DFT results

[r2SCAN+rVV10] C7H2NBr2Cl (space group P21/m): mean Bader basin volume (C) = 9.8 Å³, mean Bader basin volume (H) = 5.9 Å³, mean Bader basin volume (N) = 21.6 Å³, mean Bader basin volume (Br) = 34.9 Å³, mean Bader basin volume (Cl) = 28.4 Å³
[r2SCAN+U] Co2Nb2O7 (space group C2/m): mean Bader basin volume (Co) = 10.4 Å³, mean Bader basin volume (Nb) = 10.3 Å³, mean Bader basin volume (O) = 15.1 Å³
[r2SCAN+rVV10] Rb4Np3PuSe8 (space group R-3m): mean Bader basin volume (Rb) = 28.6 Å³, mean Bader basin volume (Np) = 22.5 Å³, mean Bader basin volume (Pu) = 22.2 Å³, mean Bader basin volume (Se) = 38.4 Å³
[r2SCAN+U+rVV10] TlVF2 (space group R-3m): mean Bader basin volume (Tl) = 34.4 Å³, mean Bader basin volume (V) = 11.6 Å³, mean Bader basin volume (F) = 14.3 Å³